{"compound": "Al1 N2 Ti7", "space_group": "Fm3̄m", "method": "PBEsol", "near-Fermi-level density of states (DOS, window half-width ≈ 0.2 eV) [states/eV per atom]": 0.994, "shear modulus (VRH average) [GPa]": 82.62, "E_Hill [GPa]": 214.0, "elastic tensor component C11 [GPa]": 284.8, "elastic tensor component C12 [GPa]": 118.4, "elastic tensor component C44 [GPa]": 82.26}